Compound, Space group, Theory, Result
AgTcF5, C2/c, DFT (r2SCAN), energy above the convex hull 11 meV per atom; atomization energy per atom 4.01 eV atom⁻¹; calculated density 4.57 g/cc
monoclinic Zr4CoS8, C2/m, DFT (r2SCAN), N(EF) 0.32 per eV per atom